DFT results

We ran MACE-MPA-0 (machine-learned potential) on Ni₄Fe (No. 87) and found that its E_f is -0.1 eV atom⁻¹. When CoIrRu₄Si₂ (No. 115) is calculated with LDA (remark: doubtful: it includes the strain energy of another functional's geometry), the E_f is 0.0 eV atom⁻¹. When PtBaS₃ (No. 194) is calculated with LDA (remark: doubtful: it includes the strain energy of another functional's geometry), the E_f is -1.1 eV atom⁻¹. We ran rev-vdW-DF2 on La2SbBr2 (P-3m1) and found that its E_f is -1.8 eV atom⁻¹. When In₈N₃As₄Sb (No. 156) is calculated with r2SCAN, the E_f is 0.0 eV atom⁻¹. When Co3Cu (P-6m2) is calculated with mBEEF (remark: doubtful: it includes the strain energy of another functional's geometry), the E_f is 0.1 eV atom⁻¹. We ran r2SCAN on BaRhO6Br (P312) (remark: doubtful: two programs disagree under PBEsol) and found that its E_f is -0.9 eV atom⁻¹. When SnAg₂SbSe₄ (No. 10) is calculated with PET-OMat-S (machine-learned potential), the E_f is -0.2 eV atom⁻¹.